Calculated properties

Compound & Symmetry & System & Theory & Remark & ω$_{max}$(Γ) [cm⁻¹] \\
\hline
PtAuSn$_{4}$ & P4/mmm & - & DFT-PBEsol & without LO-TO splitting & 158 \\
ordered Cd$_{0.2}$Zn$_{0.8}$Se & I$\bar{4}$m2 & on the lattice of MgZn4Se5 & PET-MAD-S 1.6 (machine-learned potential) & without LO-TO splitting & 238 \\